Calculated properties

Ba2RuAlO6 in No. 225 / r2SCAN (remark: not the ground state) / formation energy: -2.53 eV per atom
IrPt2AgO6 in No. 146 / SevenNet-0 (machine-learned potential) / formation energy: -0.37 eV per atom
Sb8SeS5Te6 in No. 8 / PET-OMat-S (machine-learned potential) (remark: doubtful: it includes the strain energy of another functional's geometry) / formation energy: -0.12 eV per atom
Cd8Zn2S2Te5Se3 in No. 5 / LDA (remark: doubtful: it includes the strain energy of another functional's geometry) / formation energy: -0.40 eV per atom